Calculated properties

rhombohedral Sb16Se3 in R-3m, no. 166 by r²SCAN+rVV10, with independent particles → film k at 248 nm 2.17, refractive index n of the film at 248 nm 1.11
triclinic AgFe2V3O12 in P-1, no. 2 by r²SCAN+U with the gap of HSE06, with independent particles → film k at 248 nm 0.88, refractive index n of the film at 248 nm 2.45
monoclinic Zr3Ni4As4 in Pm, no. 6 by r²SCAN, with independent particles → film k at 248 nm 2.16, refractive index n of the film at 248 nm 2.33
rhombohedral FeF3 by r²SCAN+U with the gap of HSE06, with independent particles → film k at 248 nm 0.00, refractive index n of the film at 248 nm 1.87
Zn2VO4 in P4122 by r²SCAN with the gap of HSE06, with independent particles → film k at 248 nm 0.53, refractive index n of the film at 248 nm 2.57
Gd2Mo4O15 in P-1 by r²SCAN with the gap of HSE06, with independent particles → film k at 248 nm 0.32, refractive index n of the film at 248 nm 2.71
B20 CoSi by r²SCAN, with independent particles → film k at 248 nm 1.83, refractive index n of the film at 248 nm 3.31
Cu2TiTe3 in C2/m by r²SCAN+rVV10, with independent particles → film k at 248 nm 1.66, refractive index n of the film at 248 nm 2.52